DFT results

formula & space group & system & functional & remark & result \\
\hline
CoNiSi$_{3}$V & No. 160 & neutral $\mathrm{Co_{Si}}$ (next to 3 Co and 1 Ni), 24-atom cell & LAK & - & net spin moment of the cell 1.001 μB; largest spin moment on one atom 1.765 μB \\
NaNO3 & C2/c & Si substituting for N, 1 in 6 & GGA-PBEsol & - & net spin moment of the cell 0.996 μB; largest spin moment on one atom 0.199 μB \\
CsFeS$_{2}$ & No. 44 & $\mathrm{P_{S}}$ (6-fold site), 1 in 16 & GGA-PBE & - & net spin moment of the cell 1 μB; largest spin moment on one atom 2.691 μB \\
MoS$_{2}$Se$_{2}$W & No. 164 & $\mathrm{Fe_{W}}$, 1 in 6 & r²SCAN+D3(BJ) & doubtful: the moment doesn't fit the electron count, so bands are partly filled on this k-mesh & net spin moment of the cell 2.125 μB; largest spin moment on one atom 2.862 μB \\
CdO$_{6}$Sn$_{2}$Zn & No. 146 & neutral $\mathrm{V_{Cd}}$, 40-atom cell & GGA-PBEsol & - & net spin moment of the cell 2.001 μB; largest spin moment on one atom 0.150 μB \\
HfO$_{8}$Si$_{2}$Zr & No. 119 & neutral $\mathrm{V_{Si}}$ (site 2 of 2), 36-atom cell & r²SCAN+D3(BJ) & - & net spin moment of the cell 4 μB; largest spin moment on one atom 0.830 μB \\
NaInSe2 & R-3m & Ti substituting for In, 14.3% Ti & WC & doubtful & net spin moment of the cell 1 μB \\
BiSbSe$_{3}$ & - & neutral $\mathrm{Sb_{Se}}$ (next to 3 Sb) in a sheet, under +1.5% of biaxial strain in its plane, 35-atom cell & HSE06 & doubtful & net spin moment of the cell 1 μB \\